DFT results

According to r²SCAN, the (11-24) surface of hexagonal BaO6SrV2 (No. 194) has a surface energy γ of 0.9 J m-2.

According to Boltzmann equation in r²SCAN, with Lu's mass set to 45, rhombohedral Lu2O3 (No. 167) (temperature: 300, mass of: Lu, mass: 45.0) has an average lattice thermal conductivity at 300 K (BTE, r2SCAN) with the atomic mass of one element changed of 17.02 W/mK, a lattice thermal conductivity along the most conductive direction at 300 K (BTE, r2SCAN, atomic mass of one element changed) of 17.50 W/mK, a κ_lat along the lowest-conductivity axis (T = 300 K, BTE, r²SCAN, mass of one atomic species changed) of 16.06 W/mK, a κL,max/κL,min at 300 K (r²SCAN, BTE, mass of one element modified) of 1.09, a κ_lat (avg., isotopically pure, 300 K, r2SCAN-BTE, mass of one element modified) of 17.03 W/mK and an average frequency-normalised phonon broadening at 300 K from Boltzmann transport in r2SCAN with a modified mass for one element of 1.18 %.

At the r²SCAN level, the (11-20) surface of hexagonal PdTl (No. 194) shows a surface energy γ of 0.7 J m-2.

At the HSE06, of the electrons alone, at long wavelengths level, Ba2MgB6O12 (R-3) shows a birefringence Δn of 0.113 and a refractive index (RI) of 1.650.

According to derived from a symmetry test for piezoelectricity, monoclinic CaCuLiS4Si (No. 14) has a clamped piezoelectric film sensing FoM of 0.0 GV/m.

At the rev-vdW-DF2 level, orthorhombic Po2TaTe3 (No. 63) shows a ΔEf of -0.1 eV/atom.

At the HSE level, cubic IrSbTh (No. 216) shows a calculated direct band gap of 1.07 eV.

According to r²SCAN, the (110) surface of cubic CsGe2I6 (No. 225) (remark: perhaps lowered by a distortion) has a surface energy γ of 0.0 J m-2.

According to r²SCAN+rVV10, monoclinic BeRb2SnTe4 (No. 15) has a ρ of 4.60 g/cm3, a decomposition energy ΔEd (compound minus competing phases) of 23 meV/atom and a cohesive energy of 3.11 eV/atom.

At the r²SCAN level, the (111) surface of cubic AlCuLiMn (No. 216) shows a surface energy γ of 1.4 J m-2.

At the perturbation theory (r²SCAN) level, kesterite Cu2SiTe4Zn (temperature: 600, bands: hse06, carriers: holes, doping: 19) shows a high-frequency dielectric constant ε∞ used in the AMSET calculation of 11.0.

At the r²SCAN level, Li2BiSbSe2S2 (R-3m) (carriers: holes, per-atom: 0.1) shows a r2SCAN superconducting transition temperature at a doping of 0.1 holes per atom of 13.8 K, a superconducting Tc from an anisotropic r2SCAN calculation at a hole concentration of 0.1 per atom of 15.4 K, an electron-phonon coupling strength calculated with r2SCAN at a hole concentration of 0.1 per atom of 1.74 and a logarithmic average frequency of the Eliashberg function α²F(ω) from r2SCAN with 0.1 doped holes per atom of 8.1 meV.

At the r²SCAN level, the (110) surface of tetragonal Al3LaPt (No. 107) shows a surface energy γ of 1.4 J m-2.

According to r²SCAN, monoclinic AlF4In (No. 9) has a ΔEf of -3.2 eV/atom.

According to r²SCAN+rVV10, monoclinic Cl2GeTe (No. 11) has a ρ of 3.26 g/cm3, a decomposition energy ΔEd (compound minus competing phases) of 92 meV/atom, a cohesive energy of 2.94 eV/atom and a DOS at EF of 0.10 per eV per atom.

At the r²SCAN level, rhombohedral GdLuO3 (No. 148) (temperature: 300) (remark: without scattering by spins) shows a lattice contribution to the thermal conductivity at 300 K, maximized over direction (Boltzmann equation, r2SCAN functional) of 11.43 W/mK, a lattice contribution to the thermal conductivity at 300 K (directional average, single isotope per element, r2SCAN + BTE) of 11.09 W/mK, a r2SCAN-BTE κl ∥ a at 300 K of 11.43 W/mK, a lattice thermal cond. κ_latt ∥ b (T = 300 K, r2SCAN, Boltzmann eq.) of 11.43 W/mK and a κph ∥ c (300 K, BTE, r2SCAN) of 10.29 W/mK.